Simulation summary

compound  space group  functional  incompressibility [GPa]
Ir3ZnGa2  P4/mmm  PET-OMat-S (machine-learned potential)  209